DFT results

Compound  Case  Method  Remark  Result
amorphous InGaZnO4 film surface with an areal OH density of 6.9/nm²  reaction Ru(tmm)(CO)3 → Ru(tmm)(CO)2* + CO (Ru(tmm)(CO)3 = tricarbonyl(trimethylenemethane)ruthenium), surface cell area 1.16 nm²  HSE06-D3(BJ)//r2SCAN+rVV10  r2SCAN+rVV10 missed its lab check on barriers; one patch of a glass that a learned potential made; the slab has a lower form  E_a from the adsorbed state 1.61 eV; transition-state level, with the zero of energy at the separated reactants 0.72 eV
surface reaction HCHO_ads → HCO_ads + H_ads on CoSi2(110), Co/Si termination  -  optB88-vdW//rev-vdW-DF2  not checked against measurements  reaction energy at infinite separation of the adsorbed species 0.67 eV
OBO(a) → BO(a) + O(a) on the Rh(111) facet  -  optB88-vdW//rev-vdW-DF2  the same calculation in rev-vdW-DF2 missed its lab check  forward activation barrier from the adsorbed reactant 1.46 eV
CH3CNCH3* on Ru(10-11)  -  rev-vdW-DF2  this method missed its lab check  formation energy taking CH4(g), NH3(g) and H2(g) as reference states 1.21 eV
aqueous cleavage of the Ge-Si bond of Ge(OSiH3)3-SiH3 (a cluster model of SiGe under its native oxide) by water  direct pathway with no adduct intermediate, in pure water, 3 extra water molecules treated explicitly  LC-ωPBE-D3(BJ)/SMD//B3LYP-D4  this method missed its lab check  ΔG_RC relative to isolated reactants (T = 25 °C) 25.0 kJ mol⁻¹; ΔG(separated reactants → TS, 25 °C) for concerted Ge–O formation, Ge–Si cleavage and H transfer 187.8 kJ mol⁻¹; free energy of the product complex with respect to the isolated reactants at 25 °C 11.8 kJ mol⁻¹
amorphous GaZnO_x (Ga/Zn = 1/2)  Ga atom (bonded to 5 O; 3.99 Å from the defect) at an O vacancy holding one H (charge +1; as H on metal; the missing O was bonded to 2 Ga and 1 Zn; nearest metals Ga at 1.8 Å, Zn at 1.9 Å, Zn at 2.5 Å, Ga at 3.2 Å and Zn at 3.6 Å)  r2SCAN meta-GGA  such values missed their lab check; a learned potential made the glass; includes a lasting rearrangement of the glass; the sign means little, as η is near 1  ⁷¹Ga C_Q -30.9 MHz; electric field gradient asymmetry parameter 0.91
scission of surface-bound AlH2(CH2CHCH2) into surface-bound AlH2 and CH2CHCH2 on the Al/Ni termination of NiAl(110)  -  optB88-vdW//rev-vdW-DF2  the same calculation in rev-vdW-DF2 missed its lab check  forward activation barrier from the adsorbed reactant 0.68 eV; E_TS − E(gas-phase reactant) -1.39 eV
bare Co(0001) surface  surface Co atom (bonded to 9 Co, and to O of the adsorbate; 0.1 Å above the adsorbate-free surface's top heavy atom; one of 4 alike) beside intact adsorbed MoO2Cl2, adsorbed at a surface density of 1.19 × 10¹⁴ per cm²  RPBE ΔSCF on r2SCAN+rVV10 geometries  its lab check passed, but had no case like this; partly dissociated, with a bond stretched by over 18%; at best metastable, as a reacted form is lower; about the mean of a spin-split line  ΔBE(Co 2p3/2) vs. the substrate peak -0.17 eV